FeCo₃Si₄ (R3, #146) by SevenNet-l3i5 (machine-learned potential) → GH 76.05 GPa, E_VRH 203.0 GPa, second-order elastic constant C11 308.7 GPa, second-order elastic constant C12 154.0 GPa, second-order elastic constant C13 143.7 GPa, second-order elastic constant C33 343.2 GPa